Formula & System & Functional & Remark & First vertical ionization energy [eV] & Adiabatic ionization energy [eV] & EA (vertical) [eV] & Electron affinity E(optimized neutral) − E(optimized anion) [eV] & VDE (anion) [eV] \\
\hline
gaseous GaCl(NMe2) & name: chloro(dimethylamido)gallium & B2GP-PLYP-D3(BJ)//ωB97X-D3(BJ) & not checked against measurements & 8.47 & 7.18 & 1.65 & 2.30 & 2.85 \\